* VPd3 (space group Pm-3m): PBEsol (remark: not the ground state) elastic stiffness coefficient c44 127.5 GPa, maximum spin magnetic moment on a single atom 1.314 Bohr magnetons, ν_VRH 0.300
* Zn₆CuPtBa₂ (space group R3̄m): PET-OMat-S (machine-learned potential) elastic stiffness coefficient c44 35.32 GPa, ν_VRH 0.306, longitudinal sound velocity vl (polycrystalline) 3.591 km/s, transverse wave speed cT in a polycrystalline solid 1.899 km/s, Debye temperature ΘD from the average sound velocity 223.4 K
* WNi8 (space group I4/mmm): MEAM (force field) elastic stiffness coefficient c44 141.6 GPa, ν_VRH 0.315, longitudinal sound velocity vl (polycrystalline) 5.854 km/s, transverse wave speed cT in a polycrystalline solid 3.045 km/s, Debye temperature ΘD from the average sound velocity 451.6 K